| Crystal | Space group | Case | Theory | Result |
|---|---|---|---|---|
| LaInN2 | P4/mmm, #123 | - | PBEsol | volume 15.7 Å³/atom |
| SnGe4Si | Imm2, #44 | (001)-plane biaxial strain: -1% | PBE | mean in-plane stress σ_∥ (positive = tensile) -1.055 GPa |